Relaxed structures from a DFT study of interstitial H near the interface of amorphous HfO2 on amorphous Al2O3

They can include metastable forms and reference structures, such as a clean host or a free molecule. Learned potentials proposed many of the starting structures, and made any amorphous part.

A periodic cell (Al52HHf40O158, net moment 1 μB), relaxed in r2SCAN:
251
Lattice="11 0 0 0 11 0 0 0 23.3476" pbc="T T T"
O 0.761 4.52 0.137
Hf 0.057 6.563 0.177
Hf 4.693 2.308 0.44
Hf 1.296 9.438 0.418
O 9.688 3.087 0.524
O 3.771 5.442 0.506
O 7.155 7.272 0.593
O 2.478 0.166 0.654
Hf 8.191 1.858 0.826
Hf 4.409 9.984 1.006
O 10.127 8.283 1.13
Hf 8.081 8.948 1.068
O 1.738 7.475 1.153
O 4.41 7.824 1.324
O 8.623 0.003 1.49
O 7.478 4.991 1.586
O 0.989 1.934 1.706
O 6.323 9.838 1.728
Hf 5.318 5.851 1.877
O 5.066 3.811 1.994
O 10.22 5.716 2.038
O 4.437 1.266 2.07
Hf 0.091 3.785 2.137
O 1.076 9.665 2.487
O 7.092 1.79 2.682
Hf 2.397 0.728 2.812
O 3.649 10.062 2.9
O 1.67 4.379 3.04
Hf 2.865 8.127 2.966
Hf 10.71 8.133 3.116
O 8.429 9.002 3.139
Hf 8.42 5.263 3.315
Hf 7.364 10.863 3.29
O 3.918 6.321 3.353
O 9.54 3.491 3.513
O 6.587 6.48 3.518
Hf 5.262 2.648 3.656
O 1.256 7.042 3.697
O 3.428 1.885 4.176
O 9.39 6.942 4.214
O 7.088 4.009 4.336
O 1.193 0.854 4.446
O 8.884 0.529 4.51
Hf 2.511 5.31 4.559
O 4.472 4.215 4.727
Hf 7.44 7.978 4.722
O 6.322 9.798 4.685
O 10.769 9.084 4.921
Hf 8.355 2.509 5.028
O 3.127 8.51 4.964
O 6.354 1.673 5.246
Hf 10.683 0.031 5.452
O 1.87 3.6 5.585
Hf 5.673 5.667 5.607
O 7.698 6.132 5.812
O 5.723 7.679 5.863
Hf 4.549 9.351 5.931
Hf 2.452 1.618 6.048
O 4.079 0.336 6.105
O 10.231 2.052 6.146
H 4.303 3.484 6.129
O 10.013 5.12 6.15
O 1.259 6.125 6.072
Hf 10.446 7.23 6.12
O 8.563 8.667 6.204
O 3.766 5.95 6.455
O 1.331 0.012 6.809
O 8.091 3.196 6.898
O 4.251 2.939 6.973
Hf 0.62 4.209 7.03
Hf 5.619 1.251 7.199
O 0.838 8.259 7.342
O 9.846 10.638 7.403
O 7.677 0.844 7.535
O 6.207 5.016 7.472
Hf 8.373 5.128 7.48
Hf 2.504 7.042 7.617
Hf 7.865 9.855 7.584
O 5.823 10.168 7.648
O 1.538 2.448 7.822
O 3.646 8.774 7.802
O 9.516 6.966 7.881
Hf 9.398 1.829 8.056
O 10.052 3.831 8.419
O 1.488 5.417 8.414
Hf 0.587 9.984 8.39
O 3.841 0.867 8.652
Hf 4.912 4.174 8.757
O 5.94 2.413 8.902
O 10.942 0.851 9.367
O 4.135 5.991 9.363
O 8.353 9.271 9.372
Hf 4.232 9.978 9.383
O 8.326 5.491 9.54
Hf 2.185 1.73 9.604
O 3.16 3.592 9.644
O 2.094 10.403 9.732
Hf 9.401 7.36 9.877
O 10.954 8.717 9.94
O 8.808 2.217 9.981
O 2.22 7.386 9.958
O 5.75 8.504 10.004
Hf 2.151 5.304 10.302
O 5.834 10.984 10.38
O 0.781 3.817 10.542
Hf 9.553 4.072 10.506
O 5.623 4.034 10.779
Hf 5.602 1.909 10.863
Hf 4.496 7.23 10.923
O 10.516 6.072 10.997
Hf 7.211 9.634 11.063
O 3.71 1.577 11.236
O 3.615 9.058 11.245
Hf 10.153 0.876 11.289
Hf 1.499 8.943 11.37
O 8.343 7.9 11.497
O 1.267 1.477 11.57
O 8.205 0.307 11.761
O 8.23 4.465 12.044
O 3.187 5.975 12.022
O 6.114 6.538 12.035
O 10.145 2.729 12.098
Al 6.503 4.8 12.063
O 10.945 10.153 12.101
Al 0.853 3.206 12.213
Al 2.725 1.24 12.71
O 6.443 2.113 12.693
Al 10.728 6.299 12.764
O 1.095 7.483 12.828
Al 7.466 7.361 12.985
O 6.802 9.123 12.999
O 0.623 4.8 13.09
O 2.102 10.477 13.193
Al 8.093 1.357 13.329
O 2.221 2.932 13.35
O 4.228 0.661 13.626
O 9.053 6.363 13.556
Al 2.723 6.626 13.638
O 9.795 0.756 13.674
O 6.564 4.624 13.849
Al 0.311 10.694 13.868
Al 8.355 4.564 13.969
O 3.534 8.215 13.977
Al 5.597 1.57 14.189
Al 3.556 10.038 14.241
O 8.61 2.83 14.29
O 6.995 0.5 14.522
O 4.352 5.892 14.492
Al 1.506 4.096 14.67
O 6.74 7.319 14.739
Al 6.817 9.737 14.67
O 0.847 1.214 14.876
Al 10.199 2.129 14.91
Al 4.885 7.557 15.021
Al 5.373 4.638 15.129
O 1.926 5.847 15.067
O 10.81 9.646 15.202
O 10.816 3.817 15.326
O 5.161 9.518 15.289
O 5.204 2.834 15.374
O 8.215 9.191 15.607
O 8.411 5.211 15.786
O 3.045 10.81 15.759
Al 8.202 7.307 15.882
Al 2.178 1.347 16.032
O 2.386 3.204 15.98
O 9.977 7.081 16.194
O 9.633 1.218 16.318
Al 10.231 5.182 16.424
Al 9.315 10.419 16.353
Al 0.051 8.459 16.492
O 4.32 7.381 16.688
Al 2.248 6.248 16.808
O 5.855 4.901 16.873
Al 4.351 10.305 16.977
Al 5.5 2.414 17.14
O 1.621 7.919 17.128
O 5.282 0.745 17.266
Al 7.64 4.654 17.328
O 0.711 5.488 17.34
O 7.241 2.849 17.356
O 7.371 7.182 17.483
Al 8.508 1.657 17.572
O 10.347 9.699 17.628
O 8.013 10.977 17.611
O 2.487 1.551 17.736
Al 2.535 3.388 17.775
Al 5.629 7.644 17.816
O 9.572 4.353 17.912
O 3.194 5.184 17.883
O 5.552 9.364 18.033
O 2.974 10.07 18.177
O 4.407 3.173 18.398
Al 4.908 4.991 18.443
Al 2.142 8.652 18.659
Al 6.907 10.245 18.727
O 1.17 3.537 18.947
Al 0.155 5.044 19.022
O 9.137 2.047 19.14
O 7.629 5.125 19.069
Al 2.71 0.505 19.236
O 5.344 6.588 19.167
Al 10.718 10.374 19.234
Al 8.034 6.97 19.261
O 9.763 6.839 19.45
O 0.883 0.628 19.548
O 7.712 8.863 19.512
Al 8.827 3.835 19.588
O 0.704 8.978 19.646
O 1.154 6.25 19.915
O 3.1 7.909 19.902
O 6.743 0.431 20.115
Al 1.026 2.299 20.205
O 5.38 4.435 20.249
O 2.778 1.989 20.276
Al 4.007 3.206 20.371
Al 0.028 7.539 20.408
O 9.506 10.79 20.421
O 10.278 4.239 20.536
O 3.811 10.644 20.51
Al 8.309 1.273 20.562
Al 2.721 6.303 20.742
O 7.875 3.043 20.889
Al 5.756 6.09 20.968
O 7.299 6.986 20.995
O 3.008 4.522 21.1
Al 4.014 8.885 21.109
Al 7.294 8.728 21.223
Al 5.297 0.306 21.271
O 5.101 2.245 21.407
O 5.699 9.384 21.512
Al 6.406 3.488 21.644
O 4.353 6.961 21.695
O 0.489 2.411 21.912
O 0.034 8.045 22.109
Al 9.637 10.64 22.173
O 8.551 1.025 22.342
Al 10.381 3.864 22.345
O 6.407 5.097 22.396
O 1.958 6.34 22.376
O 8.437 9.339 22.435
O 9.435 5.508 22.723
O 3.116 8.943 22.708
Al 2.512 4.56 22.874
O 0.183 10.966 22.942
O 5.091 0.405 23.046
O 2.824 2.795 23.227
Al 1.339 1.518 23.316
O 6.631 2.724 23.316
Al 7.777 5.729 23.325
Al 3.32 7.143 23.331

A periodic cell (Al52HHf40O158, charge +1), relaxed in r2SCAN:
251
Lattice="11 0 0 0 11 0 0 0 23.3476" pbc="T T T"
Al 3.326 7.153 0.011
O 0.759 4.519 0.141
Hf 0.07 6.559 0.211
Hf 1.19 9.5 0.341
Hf 4.684 2.317 0.448
O 2.414 0.174 0.533
O 9.668 3.101 0.509
O 3.768 5.442 0.531
O 7.143 7.268 0.622
Hf 8.167 1.869 0.807
Hf 4.527 9.989 0.932
O 10.098 8.254 1.126
Hf 8.103 8.941 1.064
O 1.752 7.604 1.18
O 4.44 7.799 1.332
O 8.599 0.003 1.464
O 7.496 4.987 1.581
O 0.977 1.938 1.674
O 6.331 9.816 1.746
Hf 5.391 5.819 1.832
O 4.403 1.171 2.02
O 5.062 3.776 2.007
O 10.242 5.703 2.031
Hf 0.083 3.783 2.139
O 0.899 9.838 2.364
O 3.458 9.926 2.61
Hf 2.315 0.69 2.734
O 7.055 1.767 2.652
O 1.666 4.383 3.038
Hf 2.969 7.975 3.045
Hf 10.741 8.205 3.11
O 8.462 9.021 3.138
Hf 8.436 5.269 3.332
Hf 7.4 10.87 3.304
O 3.988 6.247 3.387
O 9.541 3.491 3.517
O 6.612 6.484 3.489
Hf 5.252 2.59 3.657
O 1.29 7.087 3.697
O 3.426 1.8 4.13
O 9.431 6.956 4.188
O 7.087 4.006 4.332
O 1.19 0.844 4.426
O 8.901 0.551 4.507
Hf 2.544 5.208 4.601
Hf 7.47 7.972 4.711
O 6.341 9.79 4.678
O 4.475 4.144 4.756
O 3.212 8.58 4.916
O 10.801 9.098 4.919
Hf 8.359 2.522 5.05
O 6.374 1.659 5.24
Hf 10.694 0.041 5.457
O 1.884 3.537 5.581
Hf 5.697 5.639 5.578
O 7.731 6.102 5.762
O 5.763 7.654 5.857
Hf 2.482 1.563 6.036
Hf 4.617 9.332 5.995
O 4.124 0.313 6.104
H 4.34 3.448 6.14
O 10.026 5.097 6.142
O 1.279 6.077 6.054
Hf 10.474 7.203 6.108
O 10.249 2.06 6.161
O 8.591 8.655 6.191
O 3.783 5.955 6.418
O 1.353 10.982 6.79
O 8.091 3.188 6.913
O 4.277 2.913 6.989
Hf 0.622 4.159 7.03
Hf 5.645 1.24 7.22
O 0.872 8.23 7.326
O 9.871 10.625 7.402
O 7.703 0.829 7.532
O 6.218 5.015 7.451
Hf 8.387 5.123 7.477
Hf 2.519 7.006 7.636
Hf 7.904 9.84 7.585
O 5.859 10.148 7.66
O 1.56 2.41 7.815
O 3.67 8.745 7.812
O 9.534 6.955 7.867
Hf 9.417 1.813 8.076
O 10.061 3.821 8.422
O 1.506 5.37 8.399
Hf 0.609 9.96 8.388
O 3.869 0.843 8.651
Hf 4.939 4.159 8.763
O 5.97 2.4 8.915
O 4.149 5.979 9.347
O 10.952 0.829 9.367
O 8.369 9.258 9.374
Hf 4.248 9.959 9.404
O 8.332 5.484 9.531
Hf 2.207 1.712 9.606
O 3.182 3.576 9.636
O 2.109 10.39 9.726
Hf 9.404 7.346 9.875
O 2.212 7.356 9.929
O 10.964 8.704 9.929
O 8.823 2.208 9.987
O 5.764 8.493 10.011
Hf 2.166 5.283 10.298
O 5.841 10.97 10.392
O 0.792 3.809 10.543
Hf 9.559 4.067 10.518
O 5.63 4.025 10.784
Hf 5.614 1.897 10.875
Hf 4.518 7.206 10.922
O 10.512 6.061 11
Hf 7.228 9.627 11.071
O 3.72 1.565 11.235
O 3.614 9.025 11.239
Hf 10.165 0.868 11.296
Hf 1.499 8.925 11.37
O 8.353 7.889 11.497
O 1.279 1.47 11.569
O 8.214 0.303 11.765
O 3.192 5.971 12.013
O 6.125 6.523 12.04
O 10.156 2.726 12.1
O 8.235 4.457 12.05
Al 6.507 4.782 12.078
O 10.958 10.143 12.101
Al 0.865 3.2 12.217
Al 2.734 1.236 12.714
O 6.454 2.114 12.7
Al 10.729 6.291 12.766
O 1.097 7.474 12.819
Al 7.474 7.352 12.988
O 6.811 9.116 12.999
O 0.632 4.796 13.093
O 2.11 10.477 13.203
Al 8.104 1.353 13.336
O 2.232 2.929 13.354
O 4.243 0.654 13.62
O 9.056 6.356 13.56
Al 2.727 6.622 13.634
O 9.808 0.755 13.673
O 6.566 4.607 13.863
Al 0.321 10.692 13.874
Al 8.359 4.561 13.984
O 3.535 8.212 13.975
Al 5.605 1.567 14.192
Al 3.565 10.038 14.249
O 8.619 2.827 14.295
O 7.001 0.495 14.527
O 4.354 5.88 14.48
Al 1.508 4.108 14.674
O 6.738 7.317 14.741
Al 6.815 9.73 14.671
O 0.853 1.22 14.881
Al 10.209 2.134 14.914
Al 4.881 7.547 15.016
Al 5.364 4.624 15.136
O 1.928 5.86 15.071
O 10.812 9.649 15.206
O 10.82 3.828 15.339
O 5.158 9.514 15.294
O 5.203 2.812 15.397
O 8.212 9.192 15.612
O 8.411 5.216 15.794
O 3.065 10.839 15.765
Al 8.196 7.314 15.888
Al 2.18 1.367 16.035
O 2.393 3.22 15.983
O 9.97 7.089 16.205
O 9.64 1.224 16.321
Al 10.239 5.2 16.434
Al 9.31 10.426 16.352
Al 0.047 8.465 16.499
O 4.286 7.355 16.679
Al 2.275 6.277 16.81
O 5.839 4.91 16.878
Al 4.333 10.322 16.993
O 1.616 7.938 17.148
Al 5.502 2.407 17.167
Al 7.625 4.68 17.33
O 5.307 0.732 17.354
O 7.24 2.868 17.359
O 0.724 5.515 17.35
O 7.347 7.186 17.481
Al 8.507 1.672 17.562
O 10.335 9.703 17.63
O 8.006 10.994 17.606
O 2.49 1.57 17.741
Al 2.531 3.41 17.775
Al 5.6 7.636 17.807
O 9.581 4.4 17.937
O 3.189 5.193 17.904
O 5.507 9.35 18.021
O 2.952 10.09 18.193
O 4.407 3.182 18.419
Al 4.901 4.998 18.455
Al 2.115 8.675 18.68
Al 6.841 10.288 18.683
O 1.167 3.554 18.949
Al 0.157 5.055 19.023
O 9.12 2.078 19.135
O 7.608 5.15 19.071
Al 2.686 0.524 19.242
O 5.316 6.603 19.177
Al 10.687 10.394 19.227
Al 7.998 7.004 19.265
O 0.855 0.649 19.541
O 9.717 6.917 19.504
O 7.623 8.894 19.502
Al 8.812 3.866 19.587
O 0.68 9.011 19.67
O 3.059 7.937 19.943
O 1.113 6.27 19.96
O 6.697 0.455 20.097
Al 1.001 2.315 20.194
O 2.754 2.002 20.29
O 5.359 4.458 20.276
Al 3.98 3.226 20.379
Al 0.005 7.579 20.442
O 9.45 10.812 20.39
Al 8.261 1.306 20.532
O 10.265 4.253 20.542
O 3.786 10.658 20.535
Al 2.69 6.323 20.767
O 7.844 3.073 20.881
Al 5.729 6.115 20.979
O 7.268 7.009 21.008
O 2.983 4.546 21.115
Al 3.984 8.907 21.139
Al 7.245 8.752 21.212
Al 5.279 0.344 21.257
O 5.071 2.271 21.424
Al 6.381 3.519 21.649
O 5.661 9.401 21.585
O 4.328 6.984 21.717
O 0.473 2.424 21.904
Al 9.548 10.662 22.133
O 0.094 8.105 22.156
O 8.473 1.04 22.317
Al 10.376 3.881 22.339
O 6.388 5.127 22.424
O 1.952 6.358 22.426
O 8.408 9.329 22.424
O 9.454 5.556 22.721
O 3.126 8.971 22.79
Al 2.512 4.57 22.89
O 0.082 10.972 22.897
O 5.159 0.439 23.038
O 2.819 2.809 23.231
Al 1.338 1.558 23.276
O 6.613 2.761 23.32
Al 7.79 5.748 23.316

A periodic cell (Al52HHf40O158, charge +1), relaxed in HSE06:
251
Lattice="11 0 0 0 11 0 0 0 23.3476" pbc="T T T"
Al 3.327 7.139 0.005
O 0.761 4.505 0.141
Hf 0.068 6.54 0.209
Hf 1.189 9.486 0.336
Hf 4.684 2.296 0.438
O 2.405 0.164 0.524
O 9.67 3.076 0.506
O 3.773 5.429 0.522
O 7.162 7.256 0.6
Hf 8.165 1.848 0.793
Hf 4.532 9.974 0.925
Hf 8.108 8.925 1.049
O 10.103 8.236 1.123
O 1.755 7.593 1.167
O 4.439 7.78 1.33
O 8.596 10.987 1.456
O 7.477 4.979 1.573
O 0.985 1.928 1.673
O 6.337 9.798 1.736
Hf 5.378 5.794 1.837
O 4.396 1.149 2.006
O 5.055 3.752 2.004
O 10.226 5.673 2.018
Hf 0.083 3.77 2.139
O 0.894 9.828 2.354
O 7.048 1.74 2.64
O 3.446 9.905 2.585
Hf 2.321 0.675 2.724
Hf 2.966 7.959 3.034
O 1.647 4.377 3.059
Hf 10.731 8.216 3.113
O 8.466 9.002 3.126
Hf 8.434 5.254 3.316
Hf 7.412 10.85 3.294
O 3.974 6.224 3.375
O 9.538 3.482 3.514
O 6.612 6.464 3.493
Hf 5.262 2.575 3.657
O 1.28 7.101 3.692
O 3.439 1.778 4.127
O 9.433 6.94 4.183
O 7.093 3.985 4.322
O 1.204 0.824 4.425
O 8.908 0.544 4.495
Hf 2.559 5.185 4.61
Hf 7.481 7.951 4.71
O 6.358 9.77 4.671
O 4.489 4.131 4.76
O 3.245 8.572 4.894
O 10.791 9.091 4.922
Hf 8.363 2.507 5.051
O 6.385 1.648 5.243
Hf 10.7 0.037 5.457
O 1.901 3.52 5.592
Hf 5.711 5.623 5.589
O 7.742 6.08 5.761
O 5.782 7.638 5.856
Hf 2.49 1.543 6.027
Hf 4.637 9.317 5.991
O 4.135 0.299 6.116
O 1.295 6.063 6.054
Hf 10.483 7.19 6.107
O 10.253 2.036 6.16
H 4.359 3.429 6.153
O 10.048 5.092 6.161
O 8.592 8.637 6.193
O 3.795 5.948 6.415
O 1.353 10.971 6.786
O 8.114 3.175 6.914
O 4.304 2.9 6.998
Hf 0.643 4.144 7.042
Hf 5.656 1.222 7.229
O 0.879 8.215 7.323
O 9.877 10.611 7.4
O 7.713 0.813 7.543
O 6.237 5.001 7.459
Hf 8.408 5.111 7.478
Hf 2.525 6.997 7.631
Hf 7.917 9.824 7.587
O 5.875 10.13 7.654
O 1.579 2.387 7.817
O 3.686 8.727 7.804
O 9.54 6.947 7.868
Hf 9.428 1.8 8.079
O 10.081 3.803 8.426
O 1.541 5.349 8.395
Hf 0.615 9.95 8.388
O 3.895 0.823 8.67
Hf 4.966 4.14 8.774
O 5.983 2.379 8.927
O 10.963 0.802 9.368
O 4.18 5.949 9.378
O 8.372 9.234 9.376
Hf 4.262 9.934 9.406
O 8.357 5.469 9.53
Hf 2.229 1.692 9.611
O 3.208 3.551 9.637
O 2.122 10.369 9.719
O 2.234 7.332 9.917
Hf 9.411 7.331 9.877
O 10.979 8.687 9.928
O 8.862 2.192 9.994
O 5.769 8.48 10.021
Hf 2.206 5.266 10.293
O 5.846 10.947 10.406
Hf 9.582 4.059 10.525
O 0.817 3.815 10.556
O 5.649 3.998 10.796
Hf 5.612 1.874 10.883
Hf 4.534 7.192 10.938
O 10.506 6.049 11.012
Hf 7.241 9.611 11.078
O 3.72 1.545 11.248
O 3.616 9.004 11.236
Hf 10.181 0.864 11.303
Hf 1.506 8.907 11.367
O 8.363 7.876 11.502
O 1.288 1.463 11.565
O 8.228 0.288 11.764
O 3.2 5.964 12.018
O 6.143 6.503 12.041
O 10.176 2.723 12.101
O 8.248 4.44 12.053
Al 6.527 4.764 12.08
O 10.977 10.132 12.104
Al 0.879 3.194 12.223
Al 2.735 1.222 12.725
O 6.457 2.088 12.704
Al 10.738 6.273 12.772
O 1.103 7.457 12.819
Al 7.489 7.332 12.992
O 6.825 9.094 13.001
O 0.643 4.784 13.105
O 2.117 10.47 13.215
Al 8.107 1.332 13.336
O 2.229 2.908 13.365
O 4.244 0.646 13.633
O 9.065 6.336 13.566
Al 2.731 6.608 13.641
O 9.82 0.748 13.661
O 6.577 4.596 13.862
Al 0.328 10.68 13.878
Al 8.369 4.545 13.982
O 3.537 8.2 13.981
Al 5.613 1.547 14.198
O 8.624 2.809 14.288
Al 3.57 10.027 14.258
O 7.006 0.471 14.522
O 4.364 5.872 14.482
Al 1.505 4.09 14.682
O 6.746 7.31 14.744
Al 6.82 9.705 14.671
O 0.85 1.202 14.893
Al 10.21 2.119 14.91
Al 4.884 7.537 15.021
Al 5.375 4.616 15.132
O 1.937 5.84 15.076
O 10.807 9.636 15.206
O 10.815 3.813 15.34
O 5.161 9.502 15.289
O 5.212 2.806 15.389
O 8.214 9.175 15.619
O 8.414 5.201 15.798
O 3.068 10.825 15.771
Al 8.2 7.299 15.892
Al 2.181 1.351 16.037
O 2.388 3.2 15.988
O 9.971 7.077 16.206
O 9.625 1.208 16.31
Al 9.312 10.411 16.35
Al 10.233 5.184 16.437
Al 0.044 8.454 16.498
O 4.305 7.346 16.681
Al 2.257 6.254 16.813
O 5.84 4.889 16.877
Al 4.339 10.316 16.994
O 1.613 7.921 17.148
Al 5.501 2.407 17.158
O 5.302 0.732 17.335
Al 7.624 4.668 17.332
O 7.24 2.857 17.357
O 0.714 5.498 17.353
O 7.353 7.164 17.484
Al 8.499 1.656 17.555
O 10.344 9.699 17.625
O 8.009 10.977 17.607
O 2.483 1.554 17.743
Al 2.53 3.392 17.777
Al 5.612 7.628 17.808
O 9.58 4.384 17.939
O 3.183 5.178 17.895
O 5.518 9.345 18.014
O 2.958 10.074 18.194
O 4.402 3.174 18.41
Al 4.894 4.99 18.444
Al 2.115 8.661 18.678
Al 6.856 10.265 18.686
O 1.168 3.541 18.951
Al 0.152 5.038 19.027
O 9.114 2.06 19.125
O 7.611 5.131 19.072
Al 2.687 0.51 19.239
O 5.314 6.588 19.17
Al 10.693 10.383 19.224
Al 8.004 6.979 19.266
O 0.86 0.634 19.548
O 9.721 6.889 19.51
O 7.63 8.871 19.497
Al 8.812 3.844 19.581
O 0.676 8.993 19.662
O 3.051 7.925 19.946
O 1.115 6.251 19.96
O 6.699 0.432 20.094
Al 1.009 2.302 20.194
O 2.76 1.99 20.281
O 5.355 4.444 20.264
Al 3.98 3.217 20.373
Al 0.009 7.56 20.439
O 9.452 10.8 20.38
Al 8.26 1.288 20.522
O 10.264 4.224 20.541
O 3.786 10.642 20.532
Al 2.691 6.31 20.768
O 7.839 3.049 20.867
Al 5.729 6.098 20.968
O 7.263 6.995 20.997
O 2.987 4.534 21.113
Al 3.983 8.892 21.136
Al 5.278 0.324 21.247
Al 7.244 8.735 21.203
O 5.069 2.258 21.417
Al 6.382 3.501 21.637
O 5.66 9.385 21.57
O 4.327 6.968 21.709
O 0.482 2.41 21.904
Al 9.548 10.649 22.121
O 0.095 8.078 22.152
O 8.476 1.025 22.306
Al 10.379 3.862 22.34
O 6.397 5.109 22.404
O 1.954 6.34 22.425
O 8.407 9.319 22.411
O 9.455 5.531 22.72
O 3.134 8.959 22.788
Al 2.514 4.559 22.884
O 0.077 10.949 22.889
O 5.154 0.421 23.026
O 2.823 2.8 23.228
Al 1.341 1.552 23.277
O 6.611 2.742 23.309
Al 7.789 5.729 23.308
